Computed values

alpha-LiAlO<sub>2</sub> (R-3m), neutral V<sub>O</sub> defect, -0.75% biaxial strain in the (0001) plane (cubic {111}), 28-atom supercell, referenced to the pure elements | SevenNet-0 (machine-learned potential) | energy of formation 7.97 eV
Si2CGe (Cm), (010) surface, 6.9 Å film | MACE-MPA-0 (machine-learned potential) | surface energy per unit area 1.10 J/m²
CdGeN<sub>2</sub>, (11-20) surface slab, approximately 8 Å thick, indexed in the ordered unit cell, with Hg on the outermost Cd sites | DFT-PBEsol | computed lowest direct bandgap 0.447 eV
Na<sub>3</sub>LiH<sub>4</sub> (Pm-3m) | vdW-DF-cx | electron effective mass 0.63 m₀
Al<sub>2</sub>NP (P3m1), (11-20) slab, slab thickness = 5.2 Å | DFT (LDA) | ionization potential 5.49 eV
CsSbO2 (C2/c), (001) surface, 4.7 Å film | DFT (LDA) | ionization potential 4.66 eV
wurtzite ZnSe (P63mc), (10-10) surface, 6.9 Å film | HSE06@PBE | ionization potential 6.33 eV; vs measured: ZnSe (F-43m): ionisation energy 6.7 eV (approximate)
Bi<sub>2</sub>S<sub>3</sub> (R-3m) | PET-OMAD-S+D3(BJ) (machine-learned potential) | heat of formation -0.51 eV atom⁻¹; vs measured: Bi2S3 (bismuthinite, Pnma): formation enthalpy -143.1 kJ/mol